According to r2SCAN+rVV10, rhombohedral Hf$_{3}$NbSe$_{8}$ (space group R-3m) has an abs(C$_{Q}$) for Nb of 27.3 MHz and a frequency of the uppermost Nb NQR line of 4.54 MHz.
According to DFT (r2SCAN), tetragonal Ta$_{5}$B$_{2}$As (space group I4/mcm) has an unscreened Drude plasma energy of 3.42 eV, a position of the lowest plasmon resonance of 22.61 eV, a fraction of incident sunlight absorbed by an opaque specimen of 44 %, a visible light transmittance of a 10 nm film of 23 %, an energy width ΔE of the hyperbolic window of 0.00 eV and an avg. Im ε$_{inter}$ for λ from 800 to 2500 nm of 41.
According to r2SCAN+rVV10, monoclinic K$_{2}$HoErTe$_{4}$ (space group P2/m) has an electron density-of-states effective mass of 1.3 m₀, a N$_{c}$ at 300 K of 3.6e+19 cm^-3, an E$_{CB2}$ − E$_{CB1}$ of 0.00 eV, a m$_{h}$* of 0.51 m₀, an effective hole mass for density of states calculations of 0.99 m₀ and a N$_{V}$ (300 K) of 2.5e+19 cm^-3.
According to DFT (r2SCAN), Ti5Ta4Nb (space group C2/m) has a d(log moment)/d(log volume) of 4.62 and an incompressibility K of 140 GPa.
According to DFT (r2SCAN), CuPtF6 (space group P-1) has an electron density-of-states effective mass of 13 m₀, a N$_{c}$ at 300 K of 1.2e+21 cm^-3, a splitting between the lowest CB and the next like-spin CB of 0.00 eV, a separation between the spin-up and spin-down conduction band minima of 1.29 eV, a m$_{h}$* of 35 m₀ and an effective hole mass for density of states calculations of 13 m₀.
At the r2SCAN+U+rVV10 level, cubic Fr$_{2}$CrI$_{6}$ (space group Fm-3m) shows a density of states at the Fermi level with spin-orbit coupling of 0.90 per eV per atom.
At the r2SCAN+rVV10 level, hexagonal W$_{3}$Te$_{2}$Se$_{4}$ (space group P-6m2) shows a per-atom electron population of the occupied Se(4p) states of 4.3 and a band center ε_4p − E$_{VBM}$ of occupied Se states of -3.98 eV.
According to DFT (r2SCAN), Np-237 Moessbauer spectrometry of monoclinic TlMnNpS$_{4}$ (space group P2$_{1}$/m) has an isomeric shift of Np referred to NpAl$_{2}$ of 7 mm/s.